formula	symmetry	system	theory	remark	result
diamond cubic Si	Fd-3m	In on Si's site next to N on Si's site, charge 0, C3v symmetry, local vibrational mode: the only one, 2-fold degenerate	RPBE at r2SCAN's lattice	-	vibrational wavenumber in the harmonic approximation using a cell with 64 sites and a single k point 547 1/cm
dried amorphous SiO2, with strained, exposed Si and 1.4 free OH per nm²	-	band of the bend of OH bonded to Si (mixed with the Si-O stretch of OH bonded to Si; one mode per cell) at the reacting site before the step O-H* + HfCl4 → O-HfCl3* + HCl, 1.5 nm² cell	rev-vdW-DF2	such values missed their lab check in r2SCAN+rVV10; one small patch, and a learned potential made the glass	harmonic vibrational wavenumber ν̃ 835 1/cm